LaPt2B (10-10) surface (P6_222), terminated by half a layer of Pt over LaB by DFT (r2SCAN) → E_vac − EF 3.54 eV
Ca2Au2InAl3 (Cm), (010) surface, ending in Ca2Au2InAl3 over Ca2Au2InAl3 by DFT (r2SCAN) → E_vac − EF 3.87 eV
MgIrP (001) surface (P2_1/c), terminated by P over Mg by DFT (r2SCAN) → E_vac − EF 4.68 eV
SrCaCuGeSi2 (Fmmm), (010) surface, ending in half a plane of SrCa over CuGeSi2 by DFT (r2SCAN) → E_vac − EF 2.06 eV
DyP (Fm-3m), (110) surface, ending in half a plane of DyP over DyP by DFT (r2SCAN) → E_vac − EF 4.09 eV
ZrTiAs (101) surface (I4/mmm), terminated by half a layer of Zr over As by DFT (r2SCAN) → E_vac − EF 3.66 eV
orthorhombic platinum silicide (100) surface, terminated by Si over 2 Pt by DFT (r2SCAN) → E_vac − EF 5.08 eV [experiment: PtSi (Pnma): work function = 4.97 eV]
SrCaZnIn (100) surface (F-43m), terminated by half a layer of SrCa over ZnIn by DFT (r2SCAN) → E_vac − EF 2.72 eV
Ta4NiP (001) surface (P4/mcc), terminated by 4 Ta over NiP by DFT (r2SCAN) → E_vac − EF 4.42 eV
Cu2MnAl Heusler alloy (110) surface (Fm-3m), terminated by Cu2MnAl over Cu2MnAl by DFT (r2SCAN) → E_vac − EF 4.53 eV
NbBe2 (111) surface (Fd-3m), terminated by Nb over Be by DFT (r2SCAN) → E_vac − EF 3.59 eV
Pd5AlSi (100) surface (P4/mmm), terminated by Pd3Si over Pd2Al by DFT (r2SCAN) → E_vac − EF 4.90 eV